Within r2SCAN+rVV10, the etch step (*O)3Si(OH) + HF(g) + HF(g) → (*O)3SiF + HF(g) + H2O(g) (HF replacing OH, with a second HF as the proton's relay) on α-cristobalite SiO₂(101) with 4.9 single Si-OH groups per nm² (1.63 nm² surface cell) (remark: not checked against measurements) is found to have a co-adsorption energy of both molecules before reaction (negative if bound) of -1.37 eV.

The etch step (*Ge)(*GeH)Ge(OH)2 + H2O(g) + H2O(g) → (*Ge)Ge(OH)3 + *GeH2 + H2O(g) (H2O breaking the Ge-Ge chain bond, with a second H2O as the proton's relay; once the site has reacted with 1 H2O) on Ge(110) with a monolayer of H (one on each outermost Ge atom) (1.36 nm² surface cell) was studied in RPBE//r2SCAN+rVV10 (remark: not checked against measurements), where its co-adsorption energy of both molecules before reaction (negative if bound) equals -0.38 eV, its reaction energy (from the separated reactants to the separated products) equals 1.13 eV, its reaction energy (from the separated reactants to the separated products, at the best site found) equals 1.11 eV, its reaction energy (from the separated reactants to the adsorbed products, before desorption) equals 1.07 eV and its desorption energy of the gaseous product equals 0.06 eV.

Within rev-vdW-DF2//r2SCAN+rVV10, the etch step (*Ge)(*Si)(*SiH)Ge(OH) + H2O(g) + H2O(g) → (*Ge)(*SiH)Ge(OH)2 + *SiH + H2O(g) (H2O breaking the Ge-Si back bond, with a second H2O as the proton's relay) on H-terminated Si₀.₅Ge₀.₅(100)-(2×1) with one H per dimer atom (at the reacting Ge, whose initial neighbours O, Si, Si and Ge sit at 1.81, 2.40, 2.48 and 2.45 Å, with cleavage of the 2.40 Å bond, lateral cell area 1.22 nm²) (remark: not checked against measurements; one random arrangement of the alloy) is found to have a co-adsorption energy of both molecules before reaction (negative if bound) of -0.91 eV, a reaction energy (from the separated reactants to the separated products) of 0.29 eV, a reaction energy (from the separated reactants to the adsorbed products, before desorption) of -0.15 eV and a desorption energy of the gaseous product of 0.45 eV.

Within ωB97M-V//r2SCAN+rVV10, the etch step (*N)2(*NH)Si(NH2) + HF(g) + H2O(g) → (*N)2SiF(NH2)···*NH2 + H2O(g) (HF adding across the Si-N back bond (to *NH), with H2O as the proton's relay) on NH₂/NH-terminated β-Si₃N₄(0001) (6.0 and 6.0 nm⁻², respectively) (1.50 nm² surface cell) (remark: not checked against measurements) is found to have a co-adsorption energy of both molecules before reaction (negative if bound) of -1.31 eV, a reaction energy (from the separated reactants to the separated products) of 0.69 eV, a reaction energy (from the separated reactants to the separated products, at the best site found) of 0.33 eV and a reaction energy (from the separated reactants to the adsorbed products, before desorption) of 0.03 eV.